First-principles data

cubic Y2O3 (Ia-3), Fe_Y, charge +2, spin 3/2, on the Y site with 6 O at a mean 2.28 Å, about S6 symmetry, nucleus: Y with 6 O at 2.21 to 2.42 Å, 3.47 Å from the atom with the most spin, mean of 6 alike by r2SCAN on HSE06 geometries (remark: hardly checked against measurements for such a metal; the isotropic part lacks core polarization) -> isotropic ⁸⁹Y hyperfine coupling a -2.51 MHz, axial ⁸⁹Y hyperfine coupling b (A∥ = a + 2b) -0.42 MHz